formula, symmetry, theory, result
NiCO3, R-3c, r²SCAN+U, occupation n_3d per Ni atom 8.2; occupied Ni 3d band center relative to the valence band maximum -2.40 eV; occupation n_2p per C atom 1.4; occupied C 2p band center relative to the valence band maximum -6.54 eV; occupation n_2p per O atom 4.8; occupied O 2p band center relative to the valence band maximum -3.77 eV
K2Ca2NpO6, C2/m, r²SCAN+U, occupation n_2p per O atom 4.9; occupied O 2p band center relative to the valence band maximum -1.60 eV
Sr2Pt2Zn3, C2/m, DFT (r2SCAN), occupation n_5d per Pt atom 9.5; occupied Pt 5d band centre relative to EF -3.17 eV; occupation n_3d per Zn atom 10; occupied Zn 3d band centre relative to EF -7.30 eV
NH4HPO3F, P-1, r²SCAN+rVV10, occupation n_2p per N atom 4.2; occupied N 2p band center relative to the valence band maximum -6.28 eV; occupation n_1s per H atom 0.4; occupied H 1s band center relative to the valence band maximum -6.52 eV; occupation n_3p per P atom 1.1; occupied P 3p band center relative to the valence band maximum -4.82 eV